DFT results

We ran r2SCAN on Ni14CuGa in Amm2 and found that its electrons per atom (filled shells, Ga 4p) is 2.7 and its band centre from the Fermi level (filled shells, Ga 4p) is -4.57 eV.